DFT results

We ran HISS on Fe3Ir (Pmmn) and found that its density of states within about 0.2 eV of the Fermi level is 0.283 states/eV per atom, its spin polarisation near the Fermi level is -33.79 % and its largest spin moment on one atom is 3.154 μB.

We ran PBEsol on the (10-10) surface of CrRu2 (P63/mmc) (3.6 Å film) and found that its density of states within about 0.2 eV of the Fermi level is 1.222 states/eV per atom.

When the (110) surface plane of Sc$_3$Pd$_2$Zn intermetallic (P4/mmm, tetragonal) (thickness t = 9.3 Å) is calculated with LDA, the density of states within about 0.2 eV of the Fermi level is 0.796 states/eV per atom.

When the (10-10) surface of La4AsTe3 (R-3m) (5.1 Å film) is calculated with HSE06, the density of states within about 0.2 eV of the Fermi level is 0.362 states/eV per atom.

When a sheet of VSe2 (R3m) (1 layer) is calculated with LDA, the density of states within about 0.2 eV of the Fermi level is 0.518 states/eV per atom, the spin polarisation near the Fermi level is -6.55 % and the largest spin moment on one atom is 0.796 μB.

We ran AM05 on TaV2N (C2/m) and found that its density of states within about 0.2 eV of the Fermi level is 0.577 states/eV per atom and its mean Fermi velocity is 3.296 10⁵ m/s.

When the (110) surface plane of CN$_3$Nb$_2$Ti$_2$ (P4mm, tetragonal) (thickness t = 4.3 Å) is calculated with r²SCAN, the density of states within about 0.2 eV of the Fermi level is 0.598 states/eV per atom.

We ran HSE06 on the (110) surface of Hf2MoPd (P4/mmm) (4.7 Å film) and found that its density of states within about 0.2 eV of the Fermi level is 0.768 states/eV per atom.

We ran PBEsol on Po (polonium) (Pm-3m, cubic) and found that its density of states within about 0.2 eV of the Fermi level is 0.562 states/eV per atom and its mean Fermi velocity is 16.42 10⁵ m/s.

When SrMgGe$_3$ (strontium magnesium germanide) (Cmcm, orthorhombic) is calculated with MGGAC, the density of states within about 0.2 eV of the Fermi level is 0.263 states/eV per atom.

We ran rev-vdW-DF2 on a free-standing 2D crystal of HfSTe (P2$_1$/m, monoclinic) (1L) and found that its density of states within about 0.2 eV of the Fermi level is 0.150 states/eV per atom.

When the (010) surface of HfZrN2 (Pmmn) (9.0 Å film) is calculated with PBEsol (remark: doubtful), the density of states within about 0.2 eV of the Fermi level is 0.394 states/eV per atom.

We ran HSE06 on the (010) surface plane of CoGa$_2$ intermetallic (Fddd, orthorhombic) (thickness t = 6.5 Å) and found that its density of states within about 0.2 eV of the Fermi level is 0.506 states/eV per atom.

When the (110) surface plane of Ti$_4$Fe intermetallic (I4/m, tetragonal) (thickness t = 15.0 Å) is calculated with LDA, the density of states within about 0.2 eV of the Fermi level is 1.250 states/eV per atom.

When Ca3Ga2Ge2 (Immm) is calculated with HSEsol, the density of states within about 0.2 eV of the Fermi level is 0.208 states/eV per atom.

When the (100) surface of Co3Pt (I4/mmm) (5.4 Å film) is calculated with PBEsol, the density of states within about 0.2 eV of the Fermi level is 1.591 states/eV per atom, the spin polarisation near the Fermi level is -76.32 % and the largest spin moment on one atom is 1.951 μB.